Simulation summary

| Formula | Symmetry | System | Theory | Remark | Result |
|---|---|---|---|---|---|
| gaseous CuCp(NCMe) | - | name: (acetonitrile)(cyclopentadienyl)copper | binary-encounter-Bethe (BEB) theory on G0W0 levels//ωB97X-D3(BJ) | not checked against measurements | peak total electron-impact ionization cross section 23.7 Å²; electron energy at the peak of the ionization cross section 82 eV |
| wurtzite ZnO doped with Zr (4.17% of cation sites), charge-compensated by cation vacancies (4.17% of cation sites) | - | σ = 0, Zn₄₄Zr₂O₄₈ SQS (one configuration), homogeneous P reversal, wurtzite → h-BN-like → inverted wurtzite | r2SCAN+rVV10 | this method missed its lab check; real films switch at far lower fields | intrinsic coercive field from the path's steepest slope (forward) 12.0 MV/cm; intrinsic coercive field from the path's steepest slope (backward) 11.0 MV/cm |
| Sc₂O₃ (amorphous) | - | one Kr atom, at rest in the lowest-energy site of one cell, centered 0.98 Å from the nearest atom of the pristine glass, shortest contact Kr–O 2.66 Å | r2SCAN+rVV10 | a learned potential made the glass; bonds of the glass change | harmonic wavenumber of the guest with the glass held still (highest mode) 170 cm-1; harmonic wavenumber of the guest with the glass held still (2nd highest mode) 140 cm-1; harmonic wavenumber of the guest with the glass held still (3rd highest mode) 110 cm-1 |
| Ta₅N₆ | P6₃/mcm | bound C–vacancy pair, with the vacancy on the Ta site,, the lowest of the inequivalent Ta sites, C next to 1 N, host N/Ta displaced off the lattice sites | r²SCAN | not checked against measurements; the real crystal is probably full of vacancies, unlike this ideal one; a site further from the vacancy may bind it more | binding energy of interstitial C to the vacancy (positive if they attract, without zero-point energy) -0.21 eV; binding energy of interstitial C to the vacancy (positive if they attract, with zero-point energy) -0.21 eV |